Calculations on SiFI3 adspecies on the Si termination of tetragonal MoSi2(112) with rev-vdW-DF2 (remark: this method missed its lab check; an adsorbate has partly split) yield an adsorption energy, with more negative values meaning stronger binding of -1.85 eV and a formation energy referenced to gas-phase HF, SiH$_4$, HI and H$_2$ of -5.02 eV.
Calculations on the reaction (EtCp)* → cyclo[C(CHCH3)CHCHCHCH]* + H* on Ru/Si-terminated CsCl-type RuSi(110) with optB88-vdW//rev-vdW-DF2 (remark: the same calculation in rev-vdW-DF2 missed its lab check) yield a barrier height from the adsorbed reactant to the transition state of 0.56 eV.
With ωB97X-D3(BJ), we obtain for gaseous CH3⁺ (singlet, cation of: methyl radical) a zero-point energy correction of 0.855 eV.
With CCSD(T)//ωB97X-D3(BJ), we obtain for the gas-phase dissociative ionization e⁻ + ReO3Me → ReO3⁺ + CH3 + 2 e⁻ (remark: not checked against measurements) a 0 K thermochemical threshold energy of 13.83 eV.